Calculated properties

We ran G0W0@ωB97X-D3(BJ)//ωB97X-D3(BJ) on gaseous Sb(OEt)2 (name: diethoxoantimony) (remark: not checked against measurements) and found that its negative of the energy of occupied level 1 relative to vacuum, counted from the highest, degenerate levels grouped is 7.6 eV, its negative of the energy of occupied level 2 relative to vacuum, counted from the highest, degenerate levels grouped is 9.8 eV, its negative of the energy of occupied level 3 relative to vacuum, counted from the highest, degenerate levels grouped is 10.3 eV, its negative of the energy of occupied level 4 relative to vacuum, counted from the highest, degenerate levels grouped is 10.4 eV, its negative of the energy of occupied level 5 relative to vacuum, counted from the highest, degenerate levels grouped is 10.9 eV and its negative of the energy of occupied level 6 relative to vacuum, counted from the highest, degenerate levels grouped is 11.0 eV.

When an Ir atom inserted into amorphous Y₂Si₂O₇ (charge -1, mean over cells' lowest sites) is calculated with r2SCAN (remark: this method missed its lab check; a learned potential made the glass), the shortest interatomic distance from Ir is 2.03 Å.

We ran LC-ωPBE-D3(BJ)/SMD//B3LYP-D4 on water-induced Y–O bond scission in aqueous YCl₂(H₂O)-OY(OH)₂(H₂O) (a molecular model of Y₂O₃) (3 further explicit waters, in pure water, hydrolysis) (remark: this method missed its lab check; the metal has fewer neighbors than in many solids, so may react far more easily than its film; the metal may hold too few waters; ωB97M-V's barriers on metals are below measured ones; forms with a further bridge, which can be much lower, were left out) and found that its activation free energy at 25 °C (largest rise from the reactants or any earlier minimum) is 53.3 kJ mol⁻¹ and its lg(k/s⁻¹) per bond from Eyring theory in pure H2O at 25 °C is 3.5.

We ran non-spin-polarized r2SCAN+rVV10//rev-vdW-DF2 in VASP on the reaction MoO2Cl2* + SiH3* → MoO2Cl* + SiH3Cl* on Mo5Si3(110) (remark: the same calculation in rev-vdW-DF2 missed its lab check; these minima needn't be the lowest) and found that its Ea (forward, from the last local minimum before the TS) is 0.412 eV and its Ea,rev from the local minimum directly following the TS is 0.617 eV.

We ran HSE06 on Ti on Si's site next to interstitial C in 4H-SiC (P63mc) (4H polytype, charge +1, spin 1/2, on the quasi-cubic site of Si, about Cs symmetry, nucleus: Si with 4 C at 1.84 to 1.89 Å, 3.26 Å from the atom with the most spin, mean of 2 alike) (remark: this charge is never the stable one; the isotropic part lacks core polarization) and found that its isotropic hyperfine interaction with the ²⁹Si nucleus is -8.40 MHz and its axial component b of the ²⁹Si hyperfine tensor (A∥ = a + 2b) is -0.73 MHz.

When Si on Hf's site next to a vacancy of Hf in HfO2 (Pca21) (charge -4, C1 symmetry, local vibrational mode: the 3rd highest of 3, mostly of atoms other than the defect's Si) is calculated with PBEsol at r2SCAN's lattice (remark: its lab check passed, but had no case like this; may lie within the host's longitudinal optical band), the wave number within the harmonic approximation is 803 cm⁻¹.

When an O atom (bonded to 2 Ga and 1 Zn; 3.01 Å from the defect) at an O vacancy (charge +2; the missing O was bonded to 2 Ga and 1 Zn; nearest metals Ga at 1.9 Å, Zn at 2.6 Å, Ga at 2.6 Å, Ga at 3.3 Å and Zn at 3.4 Å) in amorphous indium gallium zinc oxide with an atomic ratio of In:Ga:Zn = 1:3:2 is calculated with r2SCAN (remark: not checked against measurements; a learned potential made the glass; without the cell's charged background, about 0.2 eV higher per unit of positive charge; with the core hole its sign may differ), the initial-state O 1s core-level binding energy shift relative to the O average in the defect-free film is -0.26 eV and the O 1s BE shift (initial state only, same atom, defective minus pristine) is -0.01 eV.

When an O atom (neighbours Ga at 1.88 Å (which has 4 O), Ga at 1.91 Å (3 O), Ga at 1.95 Å (4 O); 2.7 Å from the defect) at an O vacancy holding one H (charge 0; as H on metal; the missing O was bonded to 3 Ga; nearest metals Ga at 1.9 Å, Ga at 2.1 Å, Ga at 2.1 Å, Ga at 3.1 Å and Ga at 3.6 Å) in amorphous Ga2O3 is calculated with HSE06 on r2SCAN geometries (remark: a learned potential made the glass; this form is never the stable one in HSE06), the s-orbital spin population in the atom's PAW sphere is 0.015 electrons and the α minus β p-electron population in the atom's PAW sphere is 0.038 electrons.

When vacant O site in amorphous In–Ga oxide (In:Ga = 1:2) (mean over sites) is calculated with DD-PBE0 + transition-state theory with r2SCAN prefactors (remark: a learned potential made the glass; not checked against measurements; in r2SCAN it would probably ionise first at most sites; a larger cell would probably lower r2SCAN's barrier at most sites), the common logarithm of the vacancy jump frequency in s⁻¹ over the lowest barrier, charge state 0, at 100 °C is -10.0 and the common logarithm of the vacancy jump frequency in s⁻¹ over the lowest barrier, charge state 0, at 400 °C is 0.5.

We ran HSE06 on a Hf vacancy in HfZrO₄ (Pc, monoclinic) (net spin 0 μB at charge 0 and 1 μB at charge -1) (remark: the same atoms are lower as another defect) and found that its transition level ε(-1/0) measured from the VBM is 1.57 eV and its transition level ε(-1/0) measured down from the CBM is 4.05 eV.

When MoOCl₄ adsorbed on Si-terminated Mo₃Si(110) precovered with 5.2 I per nm² (1.35 nm² cell) is calculated with r2SCAN+rVV10//rev-vdW-DF2 (remark: the same calculation in rev-vdW-DF2 missed its lab check on clean surfaces), the adsorption energy E_ads (negative = bound) is -2.68 eV.

When Mo diffusion via vacancies in IrAl (Pm3̄m, cubic) (on Ir's site, paired with a vacancy of Ir) is calculated with PBEsol on r2SCAN geometries (remark: not checked against measurements; a structure wasn't relaxed in its final electronic state; an upper bound; activation energies built on it missed their lab check), the migration energy for three-dimensional diffusion is 4.82 eV and the peak energy of the highest impurity–vacancy exchange step, measured from the most strongly bound impurity–vacancy pair is 4.58 eV.

We ran HSE06 on r2SCAN geometries on a Ga atom (neighbours O at 1.82, 1.88 and 1.92 Å; H at 1.62 Å; nearest metal Ga at 3.09 Å; 1.62 Å from the defect) at an O vacancy holding two H (charge +2; as one H on metal and a hydroxyl; the missing O was bonded to 2 In and 1 Ga; nearest metals Ga at 1.7 Å, In at 2.3 Å, In at 2.9 Å, In at 3.3 Å and Zn at 3.4 Å) in amorphous indium gallium zinc oxide with an atomic ratio of In:Ga:Zn = 3:1:1 (remark: such values missed their lab check; a learned potential made the glass; includes a lasting rearrangement of the glass) and found that its ⁷¹Ga quadrupolar coupling constant C_Q is 17.4 MHz and its electric field gradient asymmetry parameter is 0.63.

We ran r2SCAN-D4//ωB97X-D3(BJ) on the gas-phase dissociative ionization e⁻ + CoCp(CO)(NMe3) → CoCp(CO)⁺ + NMe3 + 2 e⁻ (remark: not checked against measurements; a ground state's spin is unsure) and found that its minimum energy thermochemically required for the reaction at 0 K is 8.22 eV.

We ran transition-state theory on RPBE with r2SCAN+rVV10's prefactor on a single Zn adatom at an A step (with a square microfacet) of Ir(111) (remark: the same calculation in r2SCAN+rVV10 missed its lab check on barriers; only a scale, as the barrier is under 3 kT) and found that its step-down hop rate per path at 25 °C is 9.3e+11 s⁻¹, its step-down hop rate per path at 100 °C is 1.1e+12 s⁻¹, its step-down hop rate per path at 250 °C is 1.3e+12 s⁻¹ and its step-down hop rate per path at 400 °C is 1.4e+12 s⁻¹.

When the aqueous cleavage of the Si-Si bond of SiF3-SiF3 (a cluster model of silicon) by HF2⁻ (3 further explicit waters, etchant at 1 mol/L, associative path) is calculated with ωB97M-V/C-PCM//B3LYP-D4 (remark: this method missed its lab check), the ΔG(separated reactants → reactant complex) at 25 °C is -22.3 kJ mol⁻¹, the free-energy difference at 25 °C (first intermediate, an adduct, minus separated reactants) is -55.0 kJ mol⁻¹, the Gibbs free energy of TS2 (Si–F bond formation and 2 H transfers) relative to the separated reactants at 25 °C is -54.3 kJ mol⁻¹, the Gibbs energy ΔG of the 2nd intermediate (addition complex) relative to the infinitely separated reactants at 25 °C is -66.4 kJ mol⁻¹, the ΔG_TS3 relative to the separated reactants, Si-Si cleavage, 25 °C is -33.5 kJ mol⁻¹ and the ΔG(INT3) vs. separated reactants (bond broken, new group on the center, 25 °C) is -46.4 kJ mol⁻¹.

We ran rev-vdW-DF2 on the dissociation of adsorbed Rh(CH₂CHCH₂)(CO)₂ into adsorbed Rh(CH₂CHCH₂)(CO) and CO on mixed Al/Rh-terminated RhAl(110) precovered with 15.8 aluminum atoms per nm² (1.01 nm² cell) (remark: this method missed its lab check on clean surfaces' barriers; the surface itself rearranges) and found that its barrier height from the adsorbed reactant to the transition state is 0.54 eV and its transition-state energy relative to the gas-phase reactant is -1.48 eV.

When a defect pair of substitutional B on the Ga site and substitutional Mn on the Ga site in GaN (charge +1, spin 3/2, about C1 symmetry, nucleus: B with 4 N at 1.65 to 1.67 Å, part of the defect, 3.15 Å from the atom with the most spin) is calculated with HSE06, the nuclear quadrupole coupling constant of ¹¹B is 0.20 MHz, the asymmetry parameter η is 0.72, the Voronoi spin population of the atom is 0.016 electrons, the s-orbital spin population in the atom's PAW sphere is 0.003 electrons and the net p-electron spin within the atom's projector augmented-wave sphere is 0.010 electrons.

We ran optB86b-vdW on r2SCAN geometries on an Os interstitial defect in MoSi₂ (I4/mmm, tetragonal) (remark: not checked against measurements; may not be converged with the cell's size) and found that its dissolution energy of Os, referenced to bulk Os is 6.03 eV.

When Al,P co-doped antipolar orthorhombic Pbca HfO₂ with 6.25% Al and 6.25% P on the cation sites (stress-free, one quasi-random Hf28Al2P2O64 cell) is calculated with r2SCAN+rVV10, the Bader charge of Al (average) is 2.59 e, the Bader charge of Hf (average) is 2.73 e, the Bader charge of P (average) is 3.84 e and the Bader charge of O (average) is -1.39 e.

When the reaction SnH3* + H* → SnH2* + H2(g) (elimination from an adsorbed fragment; the group's H leaves with the other site's H) at two bonded surface atoms (Ge-SnH3 and Ge-H) on otherwise H-covered Ge(110) (1.36 nm² cell) is calculated with r2SCAN+rVV10 (remark: not checked against measurements), the E_rxn to fully separated products is 1.22 eV, the pre-desorption reaction energy (to adsorbed products) is 1.15 eV and the desorption energy of the gaseous product is 0.08 eV.

When an O atom (bonded to 3 In and 1 Ga; 3.77 Å from the defect) at interstitial H (charge -1; as H on metal; nearest metals Ga at 1.7 Å, In at 1.9 Å, Ga at 2.9 Å, Ga at 3.0 Å and In at 3.5 Å) in amorphous InGaO_x (In/Ga = 1/1) is calculated with LAK on r2SCAN geometries (remark: such values missed their lab check; a learned potential made the glass; usually not the lowest form at this charge), the ¹⁷O quadrupole coupling C_Q (eQV_zz/h) is 2.38 MHz.

When the reaction N2H4 → NHNH2* + H* (dissociative adsorption) on bare (110) face of rutile TiO₂ (1.15 nm² cell) is calculated with transition-state theory on HSE06-D3(BJ)//r2SCAN+rVV10 (remark: r2SCAN+rVV10 missed its lab check on barriers; sensitive to the slab's thickness), the log10[k(100 °C)/s⁻¹], starting from the adsorbed state is 6.3, the log10[k(200 °C)/s⁻¹], starting from the adsorbed state is 7.6, the log10[k(300 °C)/s⁻¹], starting from the adsorbed state is 8.5 and the log10[k(400 °C)/s⁻¹], starting from the adsorbed state is 9.1.

We ran DD-RSH-CAM on substitutional Bi on the In site in InSb (remark: an unsure finite-size correction; spin-orbit coupling matters here, and is left out; a lower state may be missing; this method missed its lab check) and found that its transition level ε(0/+1) measured from the VBM is 0.37 eV and its transition level ε(0/+1) measured down from the CBM is 0.07 eV.

We ran DD-PBE0 on HSE06 geometries on a defect pair of substitutional Al on the Si site and substitutional Y on the Zr site in zircon-type ZrSiO₄ (charge -1, spin 1/2, about Cs symmetry, nucleus: Si with 4 O at 1.62 to 1.63 Å, 3.41 Å from the atom with the most spin) and found that its Voronoi spin population of the atom is 0.000 electrons.

When a near-interfacial C_i defect in the Al₂O₃-on-4H-SiC(0001) structure (1.1 Å into the amorphous Al2O3 from interface 1, the Si face, (0001), of 4H-SiC against Al2O3, bonded to 1 Al + 2 O at charge +2, bonded to 3 Al + 1 O at charge -2) is calculated with TASK (remark: one site in one model; includes a wider rearrangement of the stack; its depth differs with its charge; the same calculation in HSE06 missed its lab check), the Hubbard U of the defect level, U_eff, with q = 0 as the middle charge state is 0.85 eV.

We ran HSE06 on the Nb_Mo+O_Se complex, two substituents on neighbouring sites, in isolated free-standing monolayer 2H-MoSe₂ (remark: such sites, shapes and spins missed their lab check) and found that its q_Bader(Nb), charge state -1 is 1.68 e, its nearest-neighbour O–Nb distance in charge state -1 is 2.05 Å and its q_Bader(O), charge state -1 is -1.15 e.

When the reaction MoCl5 → MoCl4* + Cl* (dissociative adsorption) on Pd(111) surface, no adsorbates or surface termination groups (1.05 nm² cell) is calculated with r2SCAN+rVV10 (remark: not checked against measurements; r2SCAN+rVV10's magnetism here may be an artefact), the reactant adsorption energy (negative if bound) is -3.91 eV, the E(product) − E(separated reactants) is -3.97 eV and the energy of the product at the best site found, relative to the separated reactants is -4.14 eV.

When an S vacancy with added F near the interface of amorphous SiO2 on monolayer MoS2 (1.5 Å into the monolayer MoS2 from interface 1) is calculated with HISS (remark: one site in one model; a broken-symmetry spin state; not checked against measurements), the energy required to remove the F atom to a free neutral atom at fixed defect charge -1 is 3.57 eV.

We ran HISS on an O vacancy near the interface of orthorhombic HfO₂(100) on amorphous Al₂O₃ (2.8 Å into the orthorhombic HfO2 from interface 2, at a site bonded to 4 Hf) (remark: one site in one model; a nearby site is lower; a lower state of another sort isn't counted; the same calculation in HSE06 missed its lab check) and found that its trap energy above the o-HfO₂ valence band maximum, +2/0 transition is 4.40 eV.

We ran optB88-vdW//rev-vdW-DF2 on Si2Cl6 adsorbed on Co/Si-terminated CoSi(100) precovered with 2.6 acac per nm² (1.56 nm² cell, acac: acetylacetonate) (remark: the same calculation in rev-vdW-DF2 missed its lab check on clean surfaces) and found that its adsorption energy E_ads (negative = bound) is -0.76 eV.

When a shorted capacitor of polar (Pca21) Hf0.5Zr0.5O2 (111) between Ir(111) electrodes (6 cation planes thick, ordered alloy, fcc Ir strained to fit the film, abrupt single-domain model, polarization counted from cubic fluorite, with 1/2 F added for each outermost cation at its top interface, polarized toward the top interface, at the interface that the polarization points away from) is calculated with r2SCAN+rVV10 (remark: not checked against measurements), the areal density of Zr(film)–Ir(electrode) contacts is 13.3 per nm², the shortest contact distance between film Zr and electrode Ir atoms is 3.06 Å and the average Zr–Ir contact length (Zr in the film, Ir in the electrode) is 3.41 Å.